{"compound": "molybdenum dinitride", "space_group": "P6̄m2, #187", "system": "(112̄0) facet, film thickness 11.5 Å", "method": "r²SCAN+SOC", "surface energy γ [J/m^2]": 3.27}
{"compound": "LaTi₂O₆", "space_group": "I4̄2m, #121", "method": "DFT-LDA", "enthalpy of formation [eV per atom]": -3.21}